First-principles data

* α-quartz SiO2 in P3221, Al on Si's site next to interstitial H, charge -1, spin 1/2, about C1 symmetry, nucleus: O with 2 Si at 1.60 to 1.61 Å, 2.34 Å from the atom with the most spin: PBEsol on HSE06 geometries (remark: this charge is never the stable one) isotropic ¹⁷O hyperfine coupling a -32.4 MHz, axial ¹⁷O hyperfine coupling b (A∥ = a + 2b) -4.32 MHz, quadrupole coupling eQVzz/h of ¹⁷O -5.30 MHz, net spin on the atom (in its Voronoi cell) 0.028 electrons
* a-InGaZnO$_4$ cooled at a rate of 3 × 10¹² K/s, Ga atom (bonded to 4 O; 3.60 Å from the defect) at an O vacancy holding one H (charge +1; as H on metal; the missing O was bonded to 3 In; nearest metals In at 2.1 Å, In at 2.1 Å, In at 2.2 Å, Zn at 2.9 Å and Ga at 3.4 Å): LAK on r2SCAN geometries (remark: such values missed their lab check; a learned potential made the glass) quadrupole coupling C_Q of ⁷¹Ga 11.7 MHz
* baddeleyite-type HfO$_2$, As$_{\mathrm{O}}$ defect, O sublattice position coordinated by 4 Hf atoms, mean separation 2.20 Å, total spin magnetization 0 μB (charge state +5), 1 μB (charge state +4), metastable state of the +5 defect: r2SCAN (remark: it has rearranged away from the named sites; one charge is never the lowest (negative U); an unsure charge correction; such values missed their lab check) emission width at 0 K (electron capture at charge +5) 0.56 eV
* Ru(0001) slab with H adatoms in threefold fcc sites at full monolayer coverage, surface Ru atom (bonded to 2 H and 9 Ru; level with the adsorbate-free surface's top heavy atom; one of 3 alike) beside reacted Ti(NMe2)4 (turned into C8H25N4Ti (with H from the slab, with no bond to the surface)), adsorbate coverage of 0.99 per nm²: RPBE ΔSCF on r2SCAN+rVV10 geometries (remark: its lab check passed, but had no case like this; other products may be lower) core-level Ru 3d5/2 binding energy (from the Fermi level, calibrated to one measured line) 279.73 eV, core-level Ru 3d5/2 binding-energy shift (relative to the substrate's own line) -0.27 eV